[PBEsol on rescaled r2SCAN geometries] IrAl [Pm-3m], N bound to the Ir vacancy, N with 4 Al and 1 Ir neighbors, including Ir vacancy formation, chemical potentials from gaseous N2 for N and the pure element for Ir (remark: not checked against measurements; the real crystal is probably full of vacancies, unlike this ideal one): E_sol (no ZPE) = 1.30 eV, solution energy with zero-point vibrational energy (ZPVE) evaluated at the r2SCAN level = 1.33 eV
[HSE06 on r2SCAN geometries] amorphous In-Ga-Zn-O (In:Ga:Zn = 2:2:1), O atom (bonded to 1 In and 2 Ga; 1.69 Å from the defect) at interstitial H (charge +1; as a hydroxyl; nearest metals Ga at 2.3 Å, Ga at 2.5 Å, Ga at 2.5 Å, In at 2.6 Å and Zn at 3.0 Å) (remark: such values missed their lab check; a learned potential made the glass): ¹⁷O NMR quadrupolar coupling parameter C_Q = 4.25 MHz
[HSE06 hybrid DFT] monoclinic zirconia, H-H pair (H_{i}–H_{i}), ground-state structure at each charge state q (remark: not checked against measurements): lowest principal value of the force dipole tensor at defect charge q = 0 (positive when it dilates the crystal) = 2.8 eV, intermediate principal elastic dipole component, charge 0 (sign convention: positive = expansive) = 3.4 eV, largest principal value of the elastic dipole tensor in charge state 0 (positive for lattice expansion) = 7.2 eV
[PBE0-D3(BJ)//ωB97X-D3(BJ)] the gas-phase ion-pair formation e⁻ + CHF2CF2CH2F → CHF2CF2⁻ + CH2F⁺ + e⁻, parent molecule: 1,1,2,2,3-pentafluoropropane (remark: not checked against measurements): thermochemical onset at 0 K = 11.62 eV
[HSE06 on r2SCAN geometries] amorphous-phase InGaZnO4, O atom (bonded to 4 Zn; 3.91 Å from the defect) at interstitial H (charge -1; as a hydroxyl; nearest metals Ga at 2.4 Å, Zn at 2.6 Å, In at 2.8 Å, Ga at 3.1 Å and Zn at 3.3 Å) (remark: such values missed their lab check; a learned potential made the glass; metals trap two of the electrons, and in HSE06 such forms are almost never as stable as charge +1; includes a lasting rearrangement of the glass): ¹⁷O NMR quadrupolar coupling parameter C_Q = -1.79 MHz
[a collision-limit estimate on ωB97M(2)//PBE0-D3(BJ)] the gas-phase reaction Rh(Me-amd)(CO)2 → Rh(Me-amd)(CO) + CO, Me-amd: N,N'-dimethylacetamidinato (remark: not checked against measurements): log10 of an upper bound on the high-pressure rate constant in s⁻¹ at 200 °C = -6.3, log10 of an upper bound on the high-pressure rate constant in s⁻¹ at 300 °C = -2.1, log10 of an upper bound on the high-pressure rate constant in s⁻¹ at 400 °C = 0.9
[r2SCAN meta-GGA] amorphous In-Ga-Zn oxide (In:Ga:Zn = 3:2:1), H atom (no metal; nearest O at 2.77 and 2.83 Å; H at 0.766 Å) at an O vacancy holding two H (charge +1; as H2; the missing O was bonded to 2 In, 1 Ga and 1 Zn; nearest metals Ga at 2.0 Å, Zn at 2.6 Å, In at 2.8 Å, In at 3.1 Å and In at 3.6 Å) (remark: not checked against measurements; a learned potential made the glass; it may ionize in a larger cell; this form is never the stable one in HSE06): ¹H isotropic hyperfine coupling constant = -28.1 MHz, ¹H HFCC (smallest-magnitude principal component) = -1.1 MHz, A_mid(¹H) (hyperfine principal value of intermediate magnitude) = -41.4 MHz, principal value of A(¹H) with the largest magnitude = -41.8 MHz
[rev-vdW-DF2] Pt(111) with adsorbed CH3CH2CH2C: d(C_ads–Pt_surf), shortest = 2.01 Å, length of the longest C-C bond within the adsorbed species = 1.54 Å
[r2SCAN on r2SCAN+rVV10 geometries] Mo(110)-(2×1) with 0.5 ML of O in threefold hollow sites, Cl atom (bonded to 3 Mo of the surface) of reacted BCl3 (split into BCl2 (on Mo and O) and Cl (on Mo)), θ = 0.89 nm⁻² (remark: other products may be lower): ground-state Bader charge of Cl = -0.55 e, net Bader charge of the core-ionized chlorine atom, core-hole charge included = -0.04 e, adsorbate Bader electron gain in the core-hole state (overstates charge transfer) = 0.50
[r2SCAN meta-GGA] amorphous In-Ga-Zn-O (In:Ga:Zn = 1:2:1), Zn atom (bonded to 4 O; 3.83 Å from the defect) at an O vacancy holding one H (charge -1; as H on metal; the missing O was bonded to 3 Ga; nearest metals In at 1.6 Å, Zn at 1.7 Å, In at 2.6 Å, Ga at 2.7 Å and Zn at 3.9 Å) (remark: such values missed their lab check; a learned potential made the glass; metals trap two of the electrons, and in HSE06 such forms are almost never as stable as charge +1): ⁶⁷Zn C_Q = -27.2 MHz, electric-field-gradient (EFG) asymmetry η = 0.39
[HSE06-D3(BJ)//r2SCAN+rVV10] amorphous Si3N4 with 4.3 NH2 and 4.3 NH per nm², reaction N-H* + Ru(tmm)(CO)3 → N-Ru(CO)3(tmm·H)* (Ru(tmm)(CO)3 = tricarbonyl(trimethylenemethane)ruthenium) at a full inhibitor layer of acetylacetone (enol) (bound by Hacac + NH2* → C5H7O2* + NH3; 3.4 per nm²), less one molecule per cell,, 1.16 nm² cell (remark: not checked against measurements; its edge-sharing tetrahedra may be unusually reactive; one patch of a glass that a learned potential made; other bonds change too; the slab has a lower form): ΔEr for forming the adsorbed products from the non-interacting reactants = 1.00 eV
[r2SCAN + Landauer transport] fcc Rh(111) / Si-terminated fluorite NiSi2(111) junction, stacking from bottom to top, 13:7 coincidence cell, strain ≤ 2%, close-packed rows rotated by 5° from one crystal to the next (remark: this method missed its lab check on sharp joins of pure metals; an idealized interface; it has moments that may be an artifact): Sharvin-corrected specific resistance = 2.53 fΩ m², mean electron reflectance for upward incidence from the lower Rh = 87.0 %, mean electron reflection probability for incidence from the upper NiSi2 = 55.9 %, G/A (Landauer) = 0.2822 ×10¹⁵ S/m²
[PBEsol ΔSCF on r2SCAN+rVV10 geometries] adsorbate-free cubic-phase TaN(100) with structural distortion, F atom (in C4F6; bonded to C; F-C 1.29 Å; one of 2 alike) of reacted octafluorocyclobutane (split into C4F6 (on Ta) and 2 × F (on Ta)), θ = 0.65 nm⁻² (remark: not checked against measurements; the thin slab distorts; the surface is metastable, as it has a lower form; the slab is probably too thin, so it may be 0.4 eV off; other products may be lower): BE(F 1s) + Φ(adsorbate-free surface) − BE(F 1s, F bonded to C in C4F8 gas) = -2.18 eV
[r2SCAN+rVV10] CHF3 bound to hydroxylated bixbyite-phase Y2O3(111), areal density of bridging OH 3.1/nm², undissociated, 0.52 molecules/nm² (remark: not checked against measurements): adsorption energy (negative if bound) = -0.59 eV
[optB88-vdW//rev-vdW-DF2] hafnium trichloride [P63/mcm] (remark: not checked against measurements; has imaginary modes; open d shells are described poorly without a U): E_f = -1.93 eV per atom [measured: HfCl3 (phase not stated): formation enthalpy -195 kcal/mol (298 K)]
[ωB97M-V//r2SCAN+rVV10] (010) surface of fluorinated β-Ga2O3, 11.6 F atoms/nm², ligand transfer F* + AlCl(CH3)2 → Cl* + AlF(CH3)2, which hands Cl to a top Ga atom (originally bonded to 3 F and 2 O; already with 1 Cl in place of as many F), cell area 1.37 nm² (remark: not checked against measurements; other bonds change too; the surface is metastable, as it has a lower form): reaction energy from the separated reactants to the adsorbed products, before desorption = -2.00 eV